AgZn$_2$GaO$_4$ (space group I-42m), at 4 GPa by HSE -> (V − V$_0$)/V$_0$ -2.882 %
MnPt$_9$Au$_2$ (space group P4/mmm) by LDA -> electronic density of states near the Fermi level (within about 0.4 eV) 1.006 states/eV per atom, spin polarisation in the vicinity of the Fermi level 11.32 %, maximum local spin moment 3.385 μ_B